First-principles data

formula & space group & method & remark & electron effective mass [m_0] \\
\hline
monoclinic HgTl$_2$PbBr$_4$ & C2/m & PBEsol & - & 0.30 \\
rhombohedral ordered ZnS$_{0.8}$Te$_{0.2}$ & R3m & r2SCAN & - & 0.18 \\
trigonal CaZrTeO$_6$ & P312 & TPSS & - & 0.56 \\
trigonal ordered Mg$_{0.75}$Cd$_{0.25}$O & P3m1 & vdW-DF3-opt1 & - & 0.33 \\
tetragonal LiMgTlF$_4$ & I4mm & r2SCAN & - & 0.59 \\
monoclinic ordered Ga$_{0.5}$Al$_{0.5}$BAs$_2$ & Pm & HLE17 & - & 0.11 \\
AlGaV2O8 & Cm & PBEsol & doubtful & 2.04 \\
rhombohedral CuSiSbS & R3m & r2SCAN & - & 0.23 \\
BeZn3S4 & P-43m & r2SCAN & - & 0.25 \\
tetragonal ordered K$_{0.5}$Na$_{0.5}$MgAs & P4mm & HSE06 & - & 0.16 \\
rhombohedral ZnZrO$_3$ & R$\bar{3}$ & vdW-DF-cx & - & 2.04 \\
orthorhombic MgZrTiO$_5$ & Cmc2$_1$ & r2SCAN & doubtful & 2.50 \\
Cd3HgZn2Te6 & P3m1 & r2SCAN & - & 0.08 \\
orthorhombic HfSi$_2$C$_3$ & Pmm2 & MS-B86bl & - & 0.38 \\
monoclinic Rb$_2$GaScO$_4$ & P2/m & PBEsol & - & 0.34 \\
monoclinic ordered Rb$_{0.5}$Cs$_{0.5}$IS$_3$ & Pm & LAK & - & 0.55 \\
tetragonal ordered AlP$_{0.4}$As$_{0.6}$ & I$\bar{4}$m2 & PBEsol+D3(BJ) & doubtful & 0.32 \\
tetragonal Pb$_4$Zr$_3$O$_{10}$ & I4/mmm & PBEsol & - & 0.39 \\
BaBi2S3O3 & Cm & r2SCAN+D3(BJ) & - & 0.27 \\
cubic TaRhGe & F$\bar{4}$3m & LDA & - & 0.23 \\
tetragonal Rb$_2$ScCl$_5$ & P4/mmm & WC & doubtful & 2.42 \\
Ta2AsPO10 & P-4m2 & r2SCAN+D3(BJ) & - & 0.85 \\
trigonal SrVAsO$_6$ & P312 & PBEsol & - & 0.97 \\
Si2STe3 & Cm & r2SCAN+D3(BJ) & - & 0.54 \\
orthorhombic ordered Ga$_{0.5}$Al$_{0.5}$P$_{0.75}$Sb$_{0.25}$ & Cmm2 & vdW-DF3-opt2 & - & 0.16 \\
tetragonal Li$_2$Mg$_2$SbBi & P4mm & SCAN & doubtful & 0.68 \\
KGeP & R3m & r2SCAN+rVV10 & - & 0.32 \\
tetragonal ordered In$_{0.4}$Ga$_{0.4}$Al$_{0.2}$Sb & I$\bar{4}$m2 & r2SCAN+rVV10 & - & 0.04 \\
tetragonal Cs$_4$OCl$_2$ & I4/mmm & LDA & - & 0.40 \\
monoclinic Cd$_3$In$_2$GaP$_3$Se$_3$ & Cm & HISS & - & 0.11 \\
SnTiO3 & P21/m & r2SCAN & doubtful & 3.44 \\
rhombohedral HfGe$_4$SiN$_8$ & R3m & PBEsol & - & 0.31 \\